First-principles data

K2ZnCdSTe2 (space group Cm) / PET-OMAD-S (machine-learned potential) / cell volume per atom: 30.8 Å3/atom